Simulation summary

With SevenNet-l3i5 (machine-learned potential), we obtain for tetragonal LaHg3Al (I4mm, #107) (+1% biaxial strain in the (001) plane) an energy relative to the unstrained structure of 0.652 meV/atom and an average in-plane normal stress (+ tensile, − compressive) of 0.407 GPa.

Calculations on rhombohedral Mg5Se3Te2 (R3m, #160) with DFT-r2SCAN yield an effective mass of electrons of 0.22 m_e.

Calculations on tetragonal Sr3PbTe4 (P4/mmm, #123) with SevenNet-0 (machine-learned potential) yield an average volume per atom of 38 Å³ per atom.

With AM05, we obtain for rhombohedral BiFeO3 (R3c) a computed band-gap energy of 0.9 eV.

Calculations on tetragonal Zn2GaPN4 (I-4, #82) (+3% biaxial strain in the (001) plane) with M06-SX yield a computed min. direct gap of 4.589 eV.

With DFT-r2SCAN, we obtain for hexagonal Zr6NiIn2 (P-62m, #189) a computed band-gap energy of 0.0 eV.

Calculations on cubic Gd3ScC (Pm-3m, #221) (on the lattice of Gd3ScO) with PBEsol+SOC (remark: doubtful) yield a magnetic moment per atom of 4.4 μ_B/atom.

With MACE-MPA-0 (machine-learned potential), we obtain for cubic NaZnIrH6 (F-43m, #216) (remark: without LO-TO splitting) a highest optical phonon frequency at Γ of 2123 cm⁻¹.